DFT results

MgO (space group Fm-3m), Pd on Mg's site, charge +1, spin 1/2, about D4h symmetry, nucleus: Mg with 6 O at 2.07 to 2.20 Å, 4.24 Å from the atom with the most spin, mean of 4 alike; DD-PBE0 on HSE06 geometries; CQ(²⁵Mg) 4.55 MHz; local spin population from Voronoi analysis 0.001 electrons